* shorted metal-ferroelectric-metal structure of Pca2_1 Hf₀.₅Zr₀.₅O₂(001) with O-terminated IrO₂(100) as top and bottom electrodes, 8 cation planes thick, ordered alloy, rutile IrO2 strained to fit the film, abrupt single-domain model, polarization counted from cubic fluorite, with 1/2 O removed and 1/2 F added for each outermost cation at its top interface, polarized toward the top interface: RPBE on r2SCAN+rVV10 geometries (remark: not checked against measurements; an electrode reconstructed; the film became distorted at an interface; the reference film became distorted at an interface; includes any change in the interface's reconstruction) energy change from the stoichiometric interface (relative to O2 and F2 at 0 K, uncorrected) -0.84 eV per O replaced